{"compound": "Rh2SnPb3", "space_group": "Fmm2", "method": "LAK", "remark": "doubtful: it includes the strain energy of another functional's geometry", "ΔE_mix vs. I4/mcm RhSn2 and I4/mcm RhPb2 [meV per atom]": 18.25}